{"compound": "SrCeO3", "space_group": "Pnma", "method": "DFT-PBEsol", "shear modulus [GPa]": 53, "Young's modulus [GPa]": 139}
{"compound": "Zr2NTe", "space_group": "R3m", "method": "DFT-r2SCAN", "shear modulus [GPa]": 76, "Young's modulus [GPa]": 193}
{"compound": "ZnInAsSe", "space_group": "Pmn21", "method": "DFT-HSE06", "theoretical least direct gap [eV]": 1.00, "density [g/cm³]": 5.36, "energy above competing phases [meV/atom]": 33}
{"compound": "Sr3CaTi4O12", "space_group": "C2", "method": "r²SCAN+rVV10", "density [g/cm³]": 4.89, "energy above competing phases [meV/atom]": 11, "cohesive energy [eV/atom]": 6.61}
{"compound": "MgHg7O8", "space_group": "P3m1", "method": "DFT-HSE06", "net magnetic moment [μB per atom]": 0.00}
{"compound": "Cu8GeS6", "space_group": "Pna21", "method": "r²SCANh", "theoretical band gap [eV]": 1.97}
{"compound": "NaAlGe", "space_group": "P4/nmm", "method": "DFT-r2SCAN", "density [g/cm³]": 3.23, "energy above competing phases [meV/atom]": -121, "cohesive energy [eV/atom]": 3.12, "states at Fermi level [per eV per atom]": 0.10}
{"compound": "Sc6AsS3", "space_group": "P21/m", "method": "DFT-r2SCAN", "formation energy [eV per atom]": -1.57}
{"compound": "Mg2GaSbN4", "space_group": "Pc", "method": "r²SCAN+rVV10", "net magnetic moment [μB per atom]": 0.00}
{"compound": "enargite-type Cu3PS4", "method": "DFT-r2SCAN", "hydrostatic piezoelectric coefficient [pC/N]": 0.1, "least principal strain coefficient in a field along the polar axis [pC/N]": -1.06, "largest piezoelectric shear coefficient [pC/N]": 2.5, "largest coupling of a shear thickness vibration [%]": 0.4}
{"compound": "LuFe2", "space_group": "P63/mmc", "method": "DFT-r2SCAN", "bulk modulus [GPa]": 97}
{"compound": "InSnBi", "space_group": "I41md", "method": "DFT-PBEsol", "net magnetic moment [μB per atom]": 0.00}
{"compound": "ScGa3N4", "space_group": "Cm", "method": "Boltzmann equation in r²SCAN", "share of the lattice thermal conductivity that is tunnelling between modes in r2SCAN at 300 K [%]": 0.18, "ratio of the best direction's lattice thermal conductivity to the worst's at 300 K by the Boltzmann equation in r2SCAN": 1.49, "lattice thermal conductivity in its worst direction at 300 K by the Boltzmann equation in r2SCAN [W/(m K)]": 54.17, "mean width of the phonons, as a share of their frequency, in r2SCAN at 300 K [%]": 0.4, "mean lattice thermal conductivity at 300 K by the Boltzmann equation in r2SCAN [W/(m K)]": 65.87}
{"compound": "ScNiBC", "space_group": "P4/nmm", "method": "DFT-r2SCAN", "ratio of the second-greatest to the greatest of the three principal plasma energies": 0.77, "share of sunlight that a flat surface absorbs [%]": 49, "transmittance of daylight through a film 10 nm thick [%]": 25, "plasmonic quality −ε1/ε2 at 633 nm": 0.00, "reflectance at 633 nm [%]": 49, "contrast of the reflectance between polarisations at 633 nm [points]": 8}
{"compound": "hexagonal BiPO4", "space_group": "P3121", "method": "BSE on r²SCAN", "linear dichroism of the O K edge [Mb]": 1.29, "depth of the O K edge's first peak under the conduction band by the Bethe-Salpeter equation [eV]": 0.7}
{"compound": "ilmenite-type MgSnO3", "space_group": "R-3", "method": "TASK", "theoretical excess of the least direct gap over the band gap in TASK [eV]": 0.19}
{"compound": "Ir3Sn7", "space_group": "Im-3m", "method": "r²SCAN, intrinsic part, bands filled at 300 K", "spin Hall conductivity in r2SCAN with the spin along its own flow [ħ/e S/cm]": 0, "spin Hall conductivity in r2SCAN [ħ/e S/cm]": 59}
{"compound": "CaSc4O6", "space_group": "C2/m", "method": "DFT-r2SCAN", "theoretical band gap [eV]": 0.00}
{"compound": "BiS2", "space_group": "C2/m", "method": "optB86b-vdW", "net magnetic moment [μB per atom]": 0.00}
{"compound": "Al6Ge5", "space_group": "R-3c", "method": "Boltzmann equation in r²SCAN", "share of the lattice thermal conductivity that is tunnelling between modes at 300 K by the Boltzmann equation in r2SCAN [%]": 4.26, "ratio of the best direction's lattice thermal conductivity to the worst's at 300 K by the Boltzmann equation in r2SCAN": 1.13, "lattice thermal conductivity in r2SCAN at 300 K in the worst direction [W/(m K)]": 6.21, "mean width of the phonons, as a share of their frequency, at 300 K by the Boltzmann equation in r2SCAN [%]": 1.93, "mean lattice thermal conductivity at 300 K by the Boltzmann equation in r2SCAN [W/(m K)]": 6.48}
{"compound": "CaGeO3", "space_group": "P-1", "method": "DFT-HSE06", "theoretical band gap [eV]": 5.16}
{"compound": "TaIBr4", "space_group": "P-1", "method": "HSE06 with spin-orbit coupling", "band gap by HSE06 with spin-orbit coupling [eV]": 2.40, "inversion energy by HSE06 (negative if inverted) [eV]": 2.50, "topological band gap by HSE06 [eV]": 0.00}
{"compound": "Mg2ZnS3", "space_group": "Cmc21", "system": "temperature: 300, mass of: Zn, mass: 24.3", "method": "Boltzmann equation in r²SCAN+rVV10, with Zn's mass set to 24.3", "share of the lattice thermal conductivity that is tunnelling between modes at 300 K by the Boltzmann equation in r2SCAN, with one element's mass changed [%]": 0.97, "share of the heat-carrying phonons' scattering that is by four-phonon collisions at 300 K by the Boltzmann equation in r2SCAN, with one element's mass changed [%]": 14.3, "free path beyond which half of the heat is carried at 300 K by the Boltzmann equation in r2SCAN, with one element's mass changed [nm]": 90.9, "lattice thermal conductivity along a at 300 K by the Boltzmann equation in r2SCAN, with one element's mass changed [W/(m K)]": 25.34, "lattice thermal conductivity along b at 300 K by the Boltzmann equation in r2SCAN, with one element's mass changed [W/(m K)]": 28.37, "lattice thermal conductivity along c at 300 K by the Boltzmann equation in r2SCAN, with one element's mass changed [W/(m K)]": 28.84}
{"compound": "MgHg3Se4", "space_group": "P-43m", "method": "Boltzmann equation in r²SCAN+rVV10", "mean width of the phonons, as a share of their frequency, at 300 K by the Boltzmann equation in r2SCAN [%]": 11.58}